DFT results

Crystal	Symmetry	Theory	Remark	Energy of mixing from Ca2GeO4 and Ca2PbO4 in the I4/mmm structure [meV/atom]
Ca$_4$GeO$_8$Pb	Cmmm	HSE06 hybrid DFT	doubtful: the cell and its end members may not have kept one structure	13.88